Calculated properties

orthorhombic Ni<sub>5</sub>SnAs<sub>2</sub> (nickel tin arsenide) [Immm] was studied in PBEsol+SOC, where its near-Fermi-level density of states (DOS, window half-width ≈ 0.2 eV) equals 0.681 states/eV per atom. Experiment gives Sn (α, Fd-3m) a band gap of 0.0 eV (0 K). Within HSE06, bcc tin is found to have a computed electronic band gap of 0.00 eV. C5H11NO2 [P21/c] (at 6 GPa) was studied in HSE06+D3(BJ), where its computed min. direct gap equals 7.456 eV. When VPt3 (phase not stated) is measured, the ordered moment is 1 μB (for V, 1.7 K, atomically ordered). Within PBEsol, hexagonal V-Pt compound VPt<sub>3</sub> [P6<sub>3</sub>/mmc] (spin-polarized, FM) is found to have a near-Fermi-level density of states (DOS, window half-width ≈ 0.2 eV) of 1.140 states/eV per atom, a spin polarization near the Fermi level of 7.95 % and a maximum local spin moment of 0.484 Bohr magnetons. monoclinic La-Ni-Ga compound La<sub>3</sub>Ni<sub>4</sub>Ga<sub>2</sub> [C2/m] ((100) biaxial strain, ε = -1.6%) was studied in r²SCAN, where its longest Ni–X distance (X = first-shell neighbor) equals 3.150 Å and its perpendicular strain ε<sub>⊥</sub> along the (100) normal equals 2.709 %. Within rVV10, tetragonal Al<sub>2</sub>Ir<sub>2</sub>FeMnSc<sub>2</sub> [P-4m2] (remark: without LO-TO splitting) is found to have a maximum zone-center phonon frequency (no LO-TO splitting) of 333 1/cm. PtCoO2 [R-3m] was studied in r²SCAN+SOC, where its near-Fermi-level density of states (DOS, window half-width ≈ 0.2 eV) equals 0.113 states/eV per atom. Within PBEsol, hexagonal Ba<sub>2</sub>Cu<sub>2</sub>BiAs (barium copper bismuth arsenide) [P-6m2] (under an applied pressure of 1.5 GPa) is found to have a V/N of 26.2 Å³/atom. MnGe2 [I4/mcm] was studied in MS-PBEl, where its near-Fermi-level density of states (DOS, window half-width ≈ 0.2 eV) equals 0.452 states/eV per atom, its spin polarization near the Fermi level equals -23.20 % and its maximum local spin moment equals 2.010 Bohr magnetons. Within SevenNet-0 (machine-learned potential), tetragonal In<sub>2</sub>CuPSe<sub>2</sub> [I-4m2] is found to have an enthalpy of formation of -0.38 eV/atom. InGa3Al4N2P6 [Cm] was studied in PBEsol, where its V/N equals 18.7 Å³/atom. Within v2-sregTM, hexagonal Zr<sub>4</sub>O<sub>2</sub>SbS [P-6m2] (under +1.5% shear between [0001] and [1-100]) is found to have a computed electronic band gap of 0.00 eV. Within PET-OMat-S (machine-learned potential), tetragonal Pd-Ag compound Pd<sub>5</sub>Ag<sub>4</sub> [I4/mmm] is found to have an enthalpy of formation of -0.05 eV/atom. CaIn2Bi [P4/mmm] was studied in PBEsol, where its compression modulus equals 41 GPa. tetragonal Pd-Co compound Pd<sub>4</sub>Co<sub>5</sub> [I4/mmm] (spin-polarized, FM) was studied in PBEsol, where its V/N equals 12.5 Å³/atom. Within PET-OMat-S (machine-learned potential), SrCa3Mg4 [P4/mmm] is found to have a compression modulus of 22 GPa.